Computed values

crystal & symmetry & theory & mean atomic volume [Å³/atom] \\
\hline
InZrPt2 & P63/mmc, no. 194 & DFT-r2SCAN & 19 \\
IrRuFe & Amm2, no. 38 & DFT-r2SCAN & 13 \\